DFT results

crystal	space group	case	method	remark	result
rocksaline MgMoN<sub>2</sub>	-	Ge-for-Mo substitution, with 12.5% germanium	HSE	-	computed widest gap near the Fermi level 0.940 eV; computed gap between filled and empty levels 0.114 eV
SnC<sub>6</sub>Si	I-4	-	PET-OMat-S (machine-learned potential)	-	elastic Debye temperature 954.2 K
W<sub>3</sub>Mo<sub>2</sub>	R-3m	-	DFT-LDA	-	density of states within about 0.2 eV of the Fermi level 0.511 states/eV per atom
RhCo<sub>3</sub>Ni<sub>2</sub>(11-20) surface	P3m1	3.8 Å thick film	GGA-PBEsol	-	magnetic moment 1.32 μB/atom
Zn<sub>2</sub>STe	I-42d	-	SG4	-	elastic constant C44 38.68 GPa; Poisson's ratio (Hill average) 0.308; longitudinal speed of sound in a polycrystal 4.364 km/s; transverse speed of sound in a polycrystal 2.299 km/s; elastic Debye temperature 268.6 K
Y2IrSi	Amm2	(010) surface, 6.2 Å film	GGA-PBEsol	-	work function 3.66 eV
AgGa<sub>2</sub>AsSeS	C222<sub>1</sub>	-	WC	doubtful: it includes the strain energy of another functional's geometry	energy of mixing from AgGa2AsSe2 and AgGa2AsS2 in the I-4m2 structure -1.755 meV/atom
Ba<sub>2</sub>TaNbO<sub>6</sub>	Fm-3m	In-for-Ta substitution, substitution level 1/4	SCAN+rVV10	doubtful	density of states within about 0.4 eV of the Fermi level 0.319 states/eV per atom
BaY<sub>3</sub>Ru	-	(001)-oriented film, around 13 Å in thickness, indices relative to the ordered structure's axes, outermost Ba exchanged for Ca	r²SCAN	-	density of states within about 0.2 eV of the Fermi level 0.765 states/eV per atom; spin polarisation near the Fermi level -0.10 %; largest spin moment on one atom 0.155 μB
CaSn<sub>2</sub>Te<sub>3</sub>(11-20) surface	P-3m1	8.9 Å thick film	r²SCAN	-	surface energy 0.32 J/m2
Mg<sub>4</sub>Zn<sub>3</sub>O<sub>7</sub>	Imm2	N-for-O substitution (site 4 of 7), with 7.14% nitrogen	r2SCAN+D3(BJ)-ATM	-	computed widest gap near the Fermi level 2.145 eV; computed gap between filled and empty levels 0.398 eV
Pt<sub>2</sub>Ag<sub>3</sub>(1 0 1) surface	I4/mmm	5.5 Å thick film	HSE	doubtful: it includes the strain energy of another functional's geometry	surface energy 1.28 J/m2
Sr<sub>4</sub>O<sub>2</sub>TeSe	Amm2	-	HSE	-	formation energy -2.35 eV/atom
Sr2CuGe2O7	P-421m	(100) surface, 12.4 Å film	r²SCAN	-	electron affinity 3.72 eV
La<sub>2</sub>PdSi<sub>3</sub>	Fmmm	Ca-for-La substitution (next to 4 Pd and 8 Si), substitution level 1/8	PET-MAD-S 1.6 (machine-learned potential)	-	substitution energy 0.63 eV
K<sub>2</sub>BaTa<sub>3</sub>O<sub>9</sub>	P-3m1	-	r²SCAN	-	lattice constant a 5.692 Å; lattice constant c 6.978 Å